Q: What does r²SCAN give for La2IrPdAg (P4/nmm)?
A: The absorption cross section per unit volume of a small sphere in water from 400 to 700 nm is 15 μm²/μm³ and the absorption cross section per unit volume of a small sphere in water from 700 to 1350 nm is 5.9 μm²/μm³.

Task: estimate the r²SCAN result for Sc₃CuZn₂ (Cmmm).
Answer: L* value 72, CIELAB red-green coordinate a* 1, CIE 1976 b* coordinate 1 and chroma (C*ab) 1